Calculations on monoclinic C8H8FNO (Cc, #9) with r2SCAN+rVV10 yield a first-neighbor distance r(H–N) of 1.02 Å, a first-neighbor distance r(C–H) of 1.08 Å, a first-neighbor distance r(C–O) of 1.24 Å, a first-neighbor distance r(C–F) of 1.36 Å and a nearest-neighbour C–C distance of 1.38 Å. Calculations on monoclinic Hg2TcI8 (C2/m, #12) with r2SCAN+rVV10 yield a first-neighbor distance r(Hg–I) of 2.70 Å and a first-neighbor distance r(Tc–I) of 2.73 Å. With r2SCAN+rVV10, we obtain for monoclinic Ge5As2Te8 (C2/m, #12) a first-neighbor distance r(As–Te) of 2.79 Å and a first-neighbor distance r(Ge–Te) of 2.81 Å. With r2SCAN, we obtain for tetragonal Sc2RhAl (P4/mmm, #123) a first-neighbor distance r(Sc–Al) of 2.85 Å and a first-neighbor distance r(Sc–Rh) of 2.85 Å.